First-principles data

Mo4S3Se2Te3 in No. 6, neutral O interstitial (O_i), 24-atom cell by HSE06 hybrid DFT -> calculated largest gap near EF 1.176 eV, calculated energy gap between occupied and unoccupied states 1.176 eV